DFT results

Q: What does DFT-r2SCAN give for HgScAlSe2Te2 (space group C2)?
A: The theoretical band gap is 1.12 eV.